3-fold V<sub>O</sub> beside both dopants in (Ti, Y) co-doped polar HfO<sub>2</sub> with Δμ(O) = −4.5 eV by VASP (HSE06 single points, Freysoldt) → optical trap energy of the first electron 3.73 eV, E<sub>b</sub> 1.04 eV